crystal & space group & method & remark & formation energy [eV/atom] \\
\hline
Bi2P2TeS & Pmn2_1, orthorhombic & r2SCAN & doubtful: it includes the strain energy of another functional's geometry & 0.01 \\
Ga4SiGeSe2 & I-4, tetragonal & HSE06 & - & -0.33 \\
Mg3Ge2 & P4_32_12, tetragonal & HSE06 & doubtful: it includes the strain energy of another functional's geometry & -0.13 \\
CaNi2P4 & Fddd & WC & doubtful: it includes the strain energy of another functional's geometry & -0.67 \\
MgZn2CdO4 & Pmmm & RPA@r2SCAN & doubtful: it includes the strain energy of another functional's geometry & -1.85 \\
AlGaGe2Se2 & P2/m, monoclinic & r2SCAN+rVV10 & - & -0.51 \\
MnHfAs2 & P-3m1, trigonal & HSE06 & doubtful & -0.82 \\
TaFeP & Pnma, orthorhombic & PET-OMat-S (machine-learned potential) & - & -0.83 \\
AlSnS2 & I4/mcm, tetragonal & LDA & - & -0.85 \\
Nb2TiC3 & C2/m, monoclinic & r2SCAN+D3(BJ) & - & -0.86 \\
NaGeBiTe3 & P3m1, trigonal & MACE-MPA-0 (machine-learned potential) & - & -0.41 \\
Zr4ZnInC2 & P-6m2, hexagonal & r2SCAN+D3(BJ) & - & -0.74 \\